Computed values

a-Si₃N₄ surface bearing 4.3 NH₂ groups and 4.3 NH groups per nm², reaction N-H* + HfCp(OMe)3 → N-Hf(C5H5)(OMe)2* + MeOH (HfCp(OMe)3 = (cyclopentadienyl)trimethoxohafnium) at a full inhibitor layer of acetylacetone (enol) (bound by Hacac + NH2* → C5H7O2* + NH3; 3.4 per nm²), less one molecule per cell,, surface cell area 1.16 nm² by r2SCAN+rVV10 (remark: one patch of a glass that a learned potential made; the slab has a lower form) → net Bader charge of the reacting N atom at the TS -1.78 e, net Bader charge of the reacting H atom at the TS 0.59 e, net Bader charge of the reacting Hf atom at the TS 2.52 e, net Bader charge of the reacting O atom at the TS -1.24 e